{"compound": "BiScNpO6", "space_group": "P-31c", "method": "r2SCAN", "electron effective mass m_n* (density of states) [m₀]": 1.3, "effective density of states at the conduction band edge at 300 K [cm^-3]": 3.7e+19, "energy difference from the first conduction band to the next with the same spin [eV]": 0.14, "energy offset to the CBM of the other spin channel [eV]": 0.14, "m_h [m₀]": 25, "density-of-states mass m_d* for holes [m₀]": 7.6}